{"compound": "amorphous In-Ga-Zn-O (In:Ga:Zn = 4:1:1)", "system": "Ga atom (with a share of the trapped electrons; neighbours O at 1.85, 1.86 and 1.94 Å; nearest metal In at 2.70 Å; 1.84 Å from the defect) at an O vacancy holding one H (charge -1; as H on metal; the missing O was bonded to 2 In, 1 Ga and 1 Zn; nearest metals In at 1.7 Å, Ga at 1.8 Å, Zn at 2.3 Å, In at 2.5 Å and Zn at 3.8 Å)", "method": "r2SCAN ΔSCF", "remark": "not checked against measurements; a learned potential made the glass; metals trap two of the electrons, and in HSE06 such forms are almost never as stable as charge +1; without the cell's charged background, about 0.2 eV higher per unit of positive charge", "EB(Ga 2p) − ⟨EB(Ga 2p, defect-free film)⟩ [eV]": -0.28}
{"compound": "amorphous In-Ga-Zn oxide (In:Ga:Zn = 1:1:2)", "system": "Ga atom (with a share of the trapped electrons; neighbours O at 1.84, 1.90 and 2.03 Å; nearest metal Zn at 2.56 Å; 1.59 Å from the defect) at an O vacancy (charge 0; the missing O was bonded to 2 In, 1 Ga and 1 Zn; nearest metals Ga at 1.6 Å, In at 1.9 Å, Zn at 2.3 Å, In at 2.7 Å and Ga at 3.0 Å)", "method": "LAK ΔSCF on r2SCAN geometries", "remark": "not checked against measurements; a learned potential made the glass; includes a lasting rearrangement of the glass", "EB(Ga 2p) − ⟨EB(Ga 2p, defect-free film)⟩ [eV]": -0.50}
{"compound": "amorphous In-Ga-Zn oxide (In:Ga:Zn = 3:2:1)", "system": "Ga atom (with a share of the trapped electrons; neighbours O at 1.90, 1.94, 1.96 and 2.14 Å; nearest metal In at 2.60 Å; 2.17 Å from the defect) at an O vacancy with one H 2.3 Å away (charge -1; as H on metal; the missing O was bonded to 2 In and 2 Ga; the metals nearest to the vacant site are In at 1.8 Å, Ga at 2.2 Å, In at 2.4 Å, Ga at 2.4 Å and In at 2.8 Å)", "method": "LAK ΔSCF on r2SCAN geometries", "remark": "not checked against measurements; a learned potential made the glass; metals trap two of the electrons, and in HSE06 such forms are almost never as stable as charge +1; without the cell's charged background, about 0.2 eV higher per unit of positive charge", "EB(Ga 2p) − ⟨EB(Ga 2p, defect-free film)⟩ [eV]": 0.00}
{"compound": "SiO2 on polar GaN surfaces", "system": "Ga atom (bonded to 3 N at 1.86 to 1.91 Å; 1.3 Å from the defect's centre; 1.0 Å into the GaN from the interface at the Ga face (0001) of GaN) at a Ga dangling bond (backed by three N) with added Cl (charge +2; 0.1 Å into the amorphous SiO2 from the interface at the Ga face (0001) of GaN) in a stack", "method": "PBEsol ΔSCF on HSE06 geometries", "remark": "atoms' shifts narrowly missed their lab check; one small model of the interface; the passivant doesn't stay bonded at the defect; the defect has rebonded away from its first site", "XPS binding-energy shift of Ga 2p from the same atom's defect-free value [eV]": 2.12, "initial-state contribution to the Ga 2p core-level shift relative to the same atom without the defect [eV]": 2.17, "screening part of the defect-induced Ga 2p core-level shift (same atom, with vs. without the defect) [eV]": -0.05}
{"compound": "zinc-blende GaAs", "space_group": "F-43m", "system": "S on As's site next to a vacancy of Ga, charge -2, atom: Ga with 1 S at 2.37 Å and 3 As at 2.45 to 2.46 Å, 2.4 Å from the defect", "method": "r2SCAN ΔSCF", "remark": "such values missed their lab check, which had only other elements; one k-point can split like atoms by about 0.3 eV", "Ga 2p BE shift vs. pristine crystal [eV]": -0.11, "initial-state term of ΔEB(Ga 2p) (defective minus perfect crystal) [eV]": -0.19, "final-state contribution to the Ga 2p core-level shift relative to the perfect crystal [eV]": 0.08}
{"compound": "amorphous In-Ga oxide (In:Ga = 1:2)", "system": "metal atom (of those within 4 Å) whose 1s level changes most at an O vacancy (charge +2)", "method": "r2SCAN ΔSCF", "remark": "not checked against measurements; a learned potential made the glass; without the cell's charged background, about 0.2 eV higher per unit of positive charge; some sites include a lasting rearrangement of the glass", "Ga 2p ⟨ΔEb⟩ over 21 Ga sites (zero at the mean Ga binding energy of the film without defects) [eV]": 0.43, "min. ΔBE(Ga 2p) (21 Ga sites, vs. mean Ga BE of the defect-free film) [eV]": -0.40, "Ga 2p core-level binding energy shift relative to the Ga average in the defect-free film (maximum over 21 sites where the atom is Ga) [eV]": 1.08, "average Ga 2p chemical shift for gallium bonded to 3 O (3 sites, relative to the mean gallium binding energy in the defect-free film) [eV]": 1.04, "average Ga 2p chemical shift for gallium bonded to 4 O (16 sites, relative to the mean gallium binding energy in the defect-free film) [eV]": 0.33, "In 3d ⟨ΔEb⟩ over 16 In sites (zero at the mean In binding energy of the film without defects) [eV]": 0.24}
{"compound": "Si3N4 on polar Al0.25Ga0.75N surfaces", "system": "Ga atom (bonded to 3 N at 1.88 to 1.89 Å; 2.3 Å from the defect's centre; 1.1 Å into the Al0.25Ga0.75N from the interface at the metal face (0001) of Al0.25Ga0.75N) at an N vacancy (charge +3; 1.2 Å into the amorphous Si3N4 from the interface at the metal face (0001) of Al0.25Ga0.75N) in a stack", "method": "r2SCAN ΔSCF on HSE06 geometries", "remark": "atoms' shifts narrowly missed their lab check; one small model of the interface", "ΔBE(Ga 2p) vs. the interior average of defect-free Al0.25Ga0.75N [eV]": 1.73}
{"compound": "amorphous In-Ga-O with In:Ga = 1:1", "system": "Ga atom (with a share of the trapped electrons; neighbours O at 1.89, 1.91, 2.06 and 2.08 Å; nearest metal In at 2.75 Å; 1.75 Å from the defect) at an O vacancy (charge 0; the missing O was bonded to 1 In and 2 Ga; nearest metals In at 1.5 Å, Ga at 1.8 Å, Ga at 2.5 Å, Ga at 3.0 Å and Ga at 3.6 Å)", "method": "LAK ΔSCF on r2SCAN geometries", "remark": "not checked against measurements; a learned potential made the glass", "EB(Ga 2p) − ⟨EB(Ga 2p, defect-free film)⟩ [eV]": -0.39}
{"compound": "amorphous Ga-Zn-O with Ga:Zn = 1:1", "system": "Ga atom (with a share of the trapped electrons; neighbours O at 1.85, 1.92 and 1.94 Å; nearest metal Zn at 2.43 Å; 1.47 Å from the defect) at an O vacancy with one H 2.8 Å away (charge -1; as H on metal; the missing O was bonded to 2 Ga and 1 Zn; the metals nearest to the vacant site are Ga at 1.5 Å, Zn at 1.9 Å, Ga at 2.1 Å, Zn at 3.3 Å and Ga at 3.4 Å)", "method": "HSE06 ΔSCF on r2SCAN geometries", "remark": "not checked against measurements; a learned potential made the glass; metals trap two of the electrons; without the cell's charged background, about 0.2 eV higher per unit of positive charge", "EB(Ga 2p) − ⟨EB(Ga 2p, defect-free film)⟩ [eV]": -0.65}
{"compound": "Al0.25Ga0.75As grown pseudomorphically on GaAs(001)", "system": "Ga atom (bonded to 1 H at 1.89 Å and 3 As at 2.40 to 2.41 Å; bonded to the added H; 6.7 Å into the Al0.25Ga0.75As from the interface) at interstitial H (charge +1; 5.6 Å into the Al0.25Ga0.75As from the interface) in a stack", "method": "HSE06 ΔSCF", "remark": "atoms' shifts narrowly missed their lab check; one small model of the interface; the alloy is an ordered stand-in; includes this model's interface dipole", "ΔBE(Ga 2p) vs. the interior average of defect-free GaAs [eV]": 0.85}
{"compound": "am-Ga2O3", "system": "Ga atom (with a share of the trapped electrons; neighbours O at 1.91, 1.91 and 1.92 Å; nearest metal Ga at 2.53 Å; 1.49 Å from the defect) at an O vacancy with one H 3.0 Å away (charge -1; as H on metal; the missing O was bonded to 3 Ga; the metals nearest to the vacant site are Ga at 1.5 Å, Ga at 1.8 Å, Ga at 2.3 Å, Ga at 3.2 Å and Ga at 3.5 Å)", "method": "r2SCAN ΔSCF", "remark": "not checked against measurements; a learned potential made the glass; metals trap two of the electrons; without the cell's charged background, about 0.2 eV higher per unit of positive charge", "EB(Ga 2p) − ⟨EB(Ga 2p, defect-free film)⟩ [eV]": -0.31}
{"compound": "amorphous In-Ga-Zn-O (In:Ga:Zn = 1:4:1)", "system": "Ga atom (neighbours O at 1.86, 1.86, 1.96, 1.97 and 1.99 Å; nearest metal Zn at 2.87 Å; 3.83 Å from the defect) at an O vacancy (charge +2; the missing O was bonded to 2 Ga and 1 Zn; nearest metals Ga at 2.2 Å, Zn at 2.5 Å, Ga at 2.9 Å, Ga at 3.0 Å and Ga at 3.2 Å)", "method": "HSE06 ΔSCF on r2SCAN geometries", "remark": "not checked against measurements; a learned potential made the glass; includes a lasting rearrangement of the glass; without the cell's charged background, about 0.2 eV higher per unit of positive charge", "EB(Ga 2p) − ⟨EB(Ga 2p, defect-free film)⟩ [eV]": -0.69}
{"compound": "amorphous In-Ga-O with In:Ga = 2:1", "system": "Ga atom (neighbours O at 1.87, 1.90, 1.93 and 2.06 Å; H at 1.75 Å; nearest metal In at 3.17 Å; 1.75 Å from the defect) at an O vacancy holding two H (charge +2; as one H on metal and a hydroxyl; the missing O was bonded to 1 In and 2 Ga; nearest metals Ga at 1.8 Å, Ga at 2.0 Å, In at 2.6 Å, In at 3.3 Å and In at 3.3 Å)", "method": "HSE06 ΔSCF on r2SCAN geometries", "remark": "not checked against measurements; a learned potential made the glass; includes a lasting rearrangement of the glass; without the cell's charged background, about 0.2 eV higher per unit of positive charge", "EB(Ga 2p) − ⟨EB(Ga 2p, defect-free film)⟩ [eV]": 0.01}
{"compound": "Al2SiO5-covered GaN(0001)", "system": "Ga atom (bonded to 3 N at 1.89 to 1.91 Å and 1 Cl at 2.40 Å; bonded to the added Cl; 1.2 Å into the GaN from the interface at the Ga face (0001) of GaN) at a Ga dangling bond (backed by three N) with added Cl (charge +2; at the interface at the Ga face (0001) of GaN) in a stack", "method": "r2SCAN ΔSCF on HSE06 geometries", "remark": "atoms' shifts narrowly missed their lab check; one small model of the interface; includes a wider rearrangement of the stack; atoms move off their sites", "ΔBE(Ga 2p) vs. the interior average of defect-free GaN [eV]": 1.26}
{"compound": "amorphous In-Ga oxide (In:Ga = 3:1)", "system": "Ga atom (with a share of the trapped electrons; neighbours O at 1.88, 1.88 and 1.93 Å; nearest metal Ga at 2.56 Å; 1.51 Å from the defect) at an O vacancy (charge 0; the missing O was bonded to 2 In and 2 Ga; nearest metals Ga at 1.5 Å, Ga at 1.7 Å, In at 2.5 Å, In at 2.7 Å and In at 3.6 Å)", "method": "HSE06 ΔSCF on r2SCAN geometries", "remark": "not checked against measurements; a learned potential made the glass", "EB(Ga 2p) − ⟨EB(Ga 2p, defect-free film)⟩ [eV]": -0.14}
{"compound": "amorphous In-Ga-Zn oxide (In:Ga:Zn = 1:3:2)", "system": "Ga atom (neighbours O at 1.82, 1.82, 1.83 and 1.84 Å; nearest metal Ga at 2.81 Å; 2.44 Å from the defect) at interstitial H (charge +1; as a hydroxyl; nearest metals Ga at 2.4 Å, Zn at 2.6 Å, Ga at 2.7 Å, Ga at 2.9 Å and Zn at 3.0 Å)", "method": "LAK ΔSCF on r2SCAN geometries", "remark": "not checked against measurements; a learned potential made the glass; without the cell's charged background, about 0.2 eV higher per unit of positive charge", "EB(Ga 2p) − ⟨EB(Ga 2p, defect-free film)⟩ [eV]": 0.46}
{"compound": "4H-SiC", "space_group": "P63mc", "system": "B on C's site next to Ga on Si's site, 4H polytype, charge 0, on the C site with 4 Si at 1.89 Å and the Si site with 4 C at 1.89 to 1.90 Å, atom: Ga with 3 C at 1.96 Å and 1 B at 2.30 Å, part of the defect", "method": "HSE06 ΔSCF on r2SCAN geometries", "remark": "such values missed their lab check, which had only other elements", "Ga 2p core-level binding energy shift relative to substitutional Ga on the Si site in charge state -1 [eV]": 1.21}
{"compound": "amorphous Ga-Zn-O with Ga:Zn = 2:1", "system": "Ga atom (neighbours O at 1.87, 1.92, 1.96 and 2.08 Å; H at 1.61 Å; nearest metal Zn at 2.86 Å; 1.61 Å from the defect) at an O vacancy with one H 2.5 Å away (charge -1; as H on metal; the missing O was bonded to 2 Ga and 2 Zn; the metals nearest to the vacant site are Zn at 1.6 Å, Ga at 2.1 Å, Ga at 2.2 Å, Zn at 2.4 Å and Ga at 3.6 Å)", "method": "r2SCAN ΔSCF", "remark": "not checked against measurements; a learned potential made the glass; metals trap two of the electrons; without the cell's charged background, about 0.2 eV higher per unit of positive charge", "EB(Ga 2p) − ⟨EB(Ga 2p, defect-free film)⟩ [eV]": -0.71}
{"compound": "amorphous In-Ga-O with In:Ga = 1:5", "system": "Ga atom (neighbours O at 1.82, 1.86, 1.88 and 1.97 Å; nearest metal Ga at 2.75 Å; 2.55 Å from the defect) at an O vacancy (charge +2; the missing O was bonded to 1 In and 2 Ga; nearest metals Ga at 2.4 Å, Ga at 2.6 Å, In at 2.6 Å, In at 3.0 Å and Ga at 3.1 Å)", "method": "HSE06 ΔSCF on r2SCAN geometries", "remark": "not checked against measurements; a learned potential made the glass; includes a lasting rearrangement of the glass; without the cell's charged background, about 0.2 eV higher per unit of positive charge", "EB(Ga 2p) − ⟨EB(Ga 2p, defect-free film)⟩ [eV]": 0.63}
{"compound": "wurtzite GaN", "space_group": "P63mc", "system": "interstitial Rh, charge +3, atom: Ga with 4 N at 1.81 to 2.07 Å and 1 Rh at 2.32 Å, 2.3 Å from the defect", "method": "PBEsol ΔSCF on r2SCAN geometries", "remark": "such values missed their lab check, which had only other elements", "Ga 2p BE shift vs. pristine crystal [eV]": 1.82}
{"compound": "a-InGaZnO4 cooled at a rate of 3 × 10¹² K/s", "system": "Ga atom (neighbours O at 1.78, 1.83, 1.85 and 1.95 Å; nearest metal Ga at 3.00 Å; 3.45 Å from the defect) at interstitial H (charge +1; as a hydroxyl; nearest metals In at 2.6 Å, In at 2.6 Å, In at 2.6 Å, Zn at 2.7 Å and Zn at 3.0 Å)", "method": "LAK ΔSCF on r2SCAN geometries", "remark": "not checked against measurements; a learned potential made the glass; without the cell's charged background, about 0.2 eV higher per unit of positive charge", "EB(Ga 2p) − ⟨EB(Ga 2p, defect-free film)⟩ [eV]": 0.16}
{"compound": "amorphous In-Ga-Zn-O (In:Ga:Zn = 3:1:2)", "system": "Ga atom (neighbours O at 1.82, 1.89, 2.00 and 2.20 Å; H at 1.64 Å; nearest metal In at 3.00 Å; 1.64 Å from the defect) at an O vacancy with one H 2.0 Å away (charge -1; as H on metal; the missing O was bonded to 3 In; the metals nearest to the vacant site are In at 1.7 Å, In at 1.7 Å, In at 2.2 Å, Ga at 3.6 Å and Ga at 3.6 Å)", "method": "LAK ΔSCF on r2SCAN geometries", "remark": "not checked against measurements; a learned potential made the glass; metals trap two of the electrons, and in HSE06 such forms are almost never as stable as charge +1; without the cell's charged background, about 0.2 eV higher per unit of positive charge", "EB(Ga 2p) − ⟨EB(Ga 2p, defect-free film)⟩ [eV]": -0.27}
{"compound": "amorphous In-Ga-Zn-O (In:Ga:Zn = 1:2:1)", "system": "Ga atom (neighbours O at 1.87, 1.88, 2.12 and 2.16 Å; H at 1.59 Å; nearest metal Zn at 3.00 Å; 1.59 Å from the defect) at an O vacancy holding one H (charge +1; as H on metal; the missing O was bonded to 1 In and 2 Ga; nearest metals Ga at 1.8 Å, In at 2.3 Å, Zn at 2.8 Å, Zn at 2.8 Å and Zn at 3.1 Å)", "method": "LAK ΔSCF on r2SCAN geometries", "remark": "not checked against measurements; a learned potential made the glass; without the cell's charged background, about 0.2 eV higher per unit of positive charge", "EB(Ga 2p) − ⟨EB(Ga 2p, defect-free film)⟩ [eV]": 0.00}
{"compound": "Al2O3-covered Al0.25Ga0.75N(0001)", "system": "Ga atom (bonded to 1 O at 1.85 Å and 2 N at 1.89 Å; 2.3 Å from the defect's centre; 0.8 Å into the Al0.25Ga0.75N from the interface at the Ga face (0001) of Al0.25Ga0.75N) at an N vacancy with added F (charge +2; 1.4 Å into the Al0.25Ga0.75N from the interface at the Ga face (0001) of Al0.25Ga0.75N) in a stack", "method": "PBEsol ΔSCF on HSE06 geometries", "remark": "atoms' shifts narrowly missed their lab check; one small model of the interface; the glass has partly ordered", "XPS binding-energy shift of Ga 2p from the same atom's defect-free value [eV]": 1.53, "initial-state contribution to the Ga 2p core-level shift relative to the same atom without the defect [eV]": 1.50, "screening part of the defect-induced Ga 2p core-level shift (same atom, with vs. without the defect) [eV]": 0.03}